First-principles data

| compound | case | theory | remark | result |
|---|---|---|---|---|
| bare TiN(100) | reaction [C4H9S]* + HfCl4 → Cl* + [C4H9S]HfCl3 at a full inhibitor layer of butanethiol (bound by BuSH → C4H9S* + ½ H2; 5.6 per nm²), 1.78 nm² cell, gas at 10 Pa | transition-state theory on rev-vdW-DF2//r²SCAN+rVV10 | not checked against measurements; from a constrained structure, not a true saddle; in the adsorbed product the ligand only bridges to the surface; other bonds change too; the reference layer relaxed to a lower form; the top may be a constrained point on the way into the layer; with estimated vibrations | base-10 logarithm of the per-site net rate in s⁻¹ at 150 °C, assuming no competing reactions -32.5; base-10 logarithm of the per-site net rate in s⁻¹ at 250 °C, assuming no competing reactions -26.4; base-10 logarithm of the per-site net rate in s⁻¹ at 350 °C, assuming no competing reactions -22.3 |
| bare ruthenium(0001) | reaction Hf(OtBu)4 → C16H35HfO4* + H* (by C-H scission; Hf(OtBu)4 = tetrakis(tert-butoxo)hafnium) at a full inhibitor layer of ethanol (bound by EtOH → C2H5O* + ½ H2; 5.7 per nm²), less one molecule per cell,, 1.57 nm² cell, gas at 10 Pa | transition-state theory on optB88-vdW//r²SCAN+rVV10 | not checked against measurements; an unconfirmed saddle; assumes that the H is carried off; the inhibitors move aside, over an unknown barrier; with estimated vibrations | base-10 logarithm of the per-site net rate in s⁻¹ at 150 °C, assuming no competing reactions -5.2; base-10 logarithm of the per-site net rate in s⁻¹ at 250 °C, assuming no competing reactions -5.3; base-10 logarithm of the per-site net rate in s⁻¹ at 350 °C, assuming no competing reactions -5.4 |
| methylated a-SiO2 (SiOCH model) with 2.8 Si-CH3 and 1.4 OH per nm² | reaction O-H* + Ru(tmm)(CO)3 → O-Ru(CO)3(tmm·H)* (Ru(tmm)(CO)3 = tricarbonyl(trimethylenemethane)ruthenium) at a full inhibitor layer of acetic acid (bound by AcOH + OH* → C2H3O2* + H2O; 0.7 per nm²), 1.45 nm² cell, gas at 10 Pa | transition-state theory on rev-vdW-DF2//r²SCAN+rVV10 | not checked against measurements; one patch of a glass that a learned potential made; the product can fall back, so it assumes a further step that takes 1 s; the slab may have a lower form; with estimated vibrations | base-10 logarithm of the per-site net rate in s⁻¹ at 150 °C, assuming no competing reactions -29.0; base-10 logarithm of the per-site net rate in s⁻¹ at 250 °C, assuming no competing reactions -26.1; base-10 logarithm of the per-site net rate in s⁻¹ at 350 °C, assuming no competing reactions -24.2 |
| amorphous Al2O3 surface bearing 7.2 OH groups per nm² | reaction [C6H6N]* + GaMe3 → Me* + [C6H6N]GaMe2 (GaMe3 = trimethylgallium) at a full inhibitor layer of aniline (bound by aniline + OH* → C6H6N* + H2O; 4.5 per nm²), 1.11 nm² cell, gas at 10 Pa | transition-state theory on r²SCAN+rVV10 | not checked against measurements; from a constrained structure, not a true saddle; one patch of a glass that a learned potential made; the slab has a lower form; with estimated vibrations | base-10 logarithm of the per-site net rate in s⁻¹ at 150 °C, assuming no competing reactions -28.5; base-10 logarithm of the per-site net rate in s⁻¹ at 250 °C, assuming no competing reactions -23.7; base-10 logarithm of the per-site net rate in s⁻¹ at 350 °C, assuming no competing reactions -20.5 |
| bare molybdenum(110) | reaction MoCl5 → MoCl4* + Cl* at a full inhibitor layer of pyridine (bound by pyridine → C5H4N* + ½ H2; 4.6 per nm²), 1.54 nm² cell, gas at 10 Pa | transition-state theory on rev-vdW-DF2//r²SCAN+rVV10 | not checked against measurements; each molecule is taken to wait as the bound ion; other bonds change too; the adsorbed precursor is ionized, so this holds only at about one per cell; the product can fall back, so it assumes a further step that takes 1 s; with estimated vibrations | base-10 logarithm of the per-site net rate in s⁻¹ at 250 °C, assuming no competing reactions -4.4; base-10 logarithm of the per-site net rate in s⁻¹ at 400 °C, assuming no competing reactions -3.7; base-10 logarithm of the per-site net rate in s⁻¹ at 550 °C, assuming no competing reactions -4.6 |
| β-Si3N4(0001) with 6.0 OH and 6.0 NH per nm², carrying the product of O-H* + MoOF4 → O-MoOF3* + HF | reaction MoOF3* + H2 → MoHF3(OH)*, 1.50 nm² cell, gas at 10 Pa | transition-state theory on rev-vdW-DF2//r²SCAN+rVV10 | not checked against measurements; the precursor's own reaction is doubtful; the product can fall back, so it assumes a further step that takes 1 s; the slab has a lower form; with estimated vibrations | base-10 logarithm of the per-site net rate in s⁻¹ at 150 °C, assuming no competing reactions -25.9; base-10 logarithm of the per-site net rate in s⁻¹ at 250 °C, assuming no competing reactions -23.1; base-10 logarithm of the per-site net rate in s⁻¹ at 350 °C, assuming no competing reactions -21.3; base-10 logarithm of the per-site net rate in s⁻¹ at 450 °C, assuming no competing reactions -20.0 |
| bare copper(111) | reaction [C6H6N]* + Ru(EtCp)2 → EtCp* + [C6H6N]Ru(EtCp) (Ru(EtCp)2 = bis(ethylcyclopentadienyl)ruthenium) at a full inhibitor layer of aniline (bound by aniline → C6H6N* + ½ H2; 5.4 per nm²), less one molecule per cell,, 1.48 nm² cell, gas at 10 Pa | transition-state theory on r²SCAN+rVV10 | not checked against measurements; a higher saddle may lie on the way; a surface atom is drawn up, over an unknown barrier; no saddle was found; the products lie above the transition state; with estimated vibrations | base-10 logarithm of the per-site net rate in s⁻¹ at 150 °C, assuming no competing reactions -48.6; base-10 logarithm of the per-site net rate in s⁻¹ at 250 °C, assuming no competing reactions -38.7; base-10 logarithm of the per-site net rate in s⁻¹ at 350 °C, assuming no competing reactions -32.0 |
| bare tungsten(110) | reaction RuCp2 → Ru(C5H5)* + C5H5* (RuCp2 = bis(cyclopentadienyl)ruthenium), 1.13 nm² cell, gas at 10 Pa | transition-state theory on r²SCAN+rVV10 | this method missed its lab check on sticking probabilities; a higher saddle may lie on the way; crowded by its periodic images; the adsorbed molecule has a nearly broken bond | base-10 logarithm of the per-site net rate in s⁻¹ at 150 °C, assuming no competing reactions 4.2; base-10 logarithm of the per-site net rate in s⁻¹ at 250 °C, assuming no competing reactions 4.2; base-10 logarithm of the per-site net rate in s⁻¹ at 350 °C, assuming no competing reactions 4.1; base-10 logarithm of the per-site net rate in s⁻¹ at 450 °C, assuming no competing reactions 4.1 |
| bare cubic TaN(100), distorted | reaction Mo(CO)6 → Mo(CO)5* + CO*, 1.54 nm² cell, gas at 10 Pa | transition-state theory on rev-vdW-DF2//r²SCAN+rVV10 | this method missed its lab check on sticking probabilities; a structure isn't fully relaxed; its electronic state is in doubt; the ideal slab's distortion is peculiar to this cell; the product can fall back, so it assumes a further step that takes 1 s; the saddle may be that of another motion | base-10 logarithm of the per-site net rate in s⁻¹ at 150 °C, assuming no competing reactions -4.5; base-10 logarithm of the per-site net rate in s⁻¹ at 250 °C, assuming no competing reactions -3.5; base-10 logarithm of the per-site net rate in s⁻¹ at 350 °C, assuming no competing reactions -2.7; base-10 logarithm of the per-site net rate in s⁻¹ at 450 °C, assuming no competing reactions -2.2 |
| amorphous WO3 with 4.1 OH per nm² (a model of tungsten's native oxide) | reaction Ru(C6H6)(chd) → Ru(C6H6)* + chd (Ru(C6H6)(chd) = (benzene)(1,3-cyclohexadiene)ruthenium), 1.46 nm² cell, gas at 10 Pa | transition-state theory on rev-vdW-DF2//r²SCAN+rVV10 | this method missed its lab check on sticking probabilities; a lower path may exist; from a constrained structure, not a true saddle; its electronic state is in doubt; may be too low, as electrons probably enter the slab's coarsely sampled conduction band; one patch of a glass that a learned potential made; with estimated vibrations | base-10 logarithm of the per-site net rate in s⁻¹ at 150 °C, assuming no competing reactions -11.8; base-10 logarithm of the per-site net rate in s⁻¹ at 250 °C, assuming no competing reactions -9.8; base-10 logarithm of the per-site net rate in s⁻¹ at 350 °C, assuming no competing reactions -8.4; base-10 logarithm of the per-site net rate in s⁻¹ at 450 °C, assuming no competing reactions -7.4 |
| Si(100)-(2×1):H with one H per dimer atom | reaction Si-H* + B2H6 → Si-B2H5* + H2, 1.18 nm² cell, gas at 10 Pa | transition-state theory on r²SCAN+rVV10 | this method missed its lab check on sticking probabilities; a lower path may exist; other bonds change too | base-10 logarithm of the per-site net rate in s⁻¹ at 150 °C, assuming no competing reactions -12.2; base-10 logarithm of the per-site net rate in s⁻¹ at 250 °C, assuming no competing reactions -9.4; base-10 logarithm of the per-site net rate in s⁻¹ at 350 °C, assuming no competing reactions -7.5; base-10 logarithm of the per-site net rate in s⁻¹ at 450 °C, assuming no competing reactions -6.1 |
| wz-CoO(0001) with 5.7 bridging OH nm⁻², as a model of the native oxide on cobalt | reaction [C6H5N]H* + Ru(EtCp)2 → [C6H5N]Ru(EtCp)* + EtCpH (Ru(EtCp)2 = bis(ethylcyclopentadienyl)ruthenium) at a full inhibitor layer of aniline (bound by aniline + OH* → C6H6N* + H2O; 3.6 per nm²), 1.40 nm² cell, gas at 10 Pa | transition-state theory on optB88-vdW//r²SCAN+rVV10 | not checked against measurements; from a constrained structure, not a true saddle; the final products' energy is unknown; this method nearly closes the oxide's gap; with estimated vibrations | base-10 logarithm of the per-site net rate in s⁻¹ at 150 °C, assuming no competing reactions -54.3; base-10 logarithm of the per-site net rate in s⁻¹ at 250 °C, assuming no competing reactions -44.1; base-10 logarithm of the per-site net rate in s⁻¹ at 350 °C, assuming no competing reactions -37.2 |
| monoclinic ZrO2(-111), hydroxylated (4.5 bridging OH per nm²) | reaction Ru(tmm)(CO)3 → Ru(tmm)(CO)2* + CO (Ru(tmm)(CO)3 = tricarbonyl(trimethylenemethane)ruthenium) at a full inhibitor layer of aniline (bound by aniline + OH* → C6H6N* + H2O; 2.3 per nm²), less one molecule per cell,, 1.33 nm² cell, gas at 10 Pa | transition-state theory on rev-vdW-DF2//r²SCAN+rVV10 | not checked against measurements; an unconfirmed saddle; with estimated vibrations | base-10 logarithm of the per-site net rate in s⁻¹ at 150 °C, assuming no competing reactions -13.2; base-10 logarithm of the per-site net rate in s⁻¹ at 250 °C, assuming no competing reactions -10.7; base-10 logarithm of the per-site net rate in s⁻¹ at 350 °C, assuming no competing reactions -9.0 |
| amorphous HfO2 with 6.7 OH per nm² | reaction O-H* + Hf(NEtMe)4 → O-Hf(NEtMe)3* + HNEtMe (Hf(NEtMe)4 = tetrakis(ethylmethylamido)hafnium) at a full inhibitor layer of aniline (bound by aniline + OH* → C6H6N* + H2O; 4.2 per nm²), 1.19 nm² cell, gas at 10 Pa | transition-state theory on ωB97M-V//r²SCAN+rVV10 | not checked against measurements; a surface atom is drawn up, over an unknown barrier; an unconfirmed saddle; crowded by its periodic images; one patch of a glass that a learned potential made; with estimated vibrations | base-10 logarithm of the per-site net rate in s⁻¹ at 150 °C, assuming no competing reactions -21.3; base-10 logarithm of the per-site net rate in s⁻¹ at 250 °C, assuming no competing reactions -18.6; base-10 logarithm of the per-site net rate in s⁻¹ at 350 °C, assuming no competing reactions -16.8 |
| Si0.5Ge0.5(100)-2×1 surface with one chlorine atom bonded to each end of every dimer | reaction SiH3Me → SiH2Me* + H* (SiH3Me = methylsilane), 1.22 nm² cell, gas at 10 Pa | transition-state theory on rev-vdW-DF2//r²SCAN+rVV10 | this method missed its lab check on sticking probabilities; one random arrangement of the alloy; the product can fall back, so it assumes a further step that takes 1 s; with estimated vibrations | base-10 logarithm of the per-site net rate in s⁻¹ at 150 °C, assuming no competing reactions -18.2; base-10 logarithm of the per-site net rate in s⁻¹ at 250 °C, assuming no competing reactions -17.0; base-10 logarithm of the per-site net rate in s⁻¹ at 350 °C, assuming no competing reactions -16.3; base-10 logarithm of the per-site net rate in s⁻¹ at 450 °C, assuming no competing reactions -15.7 |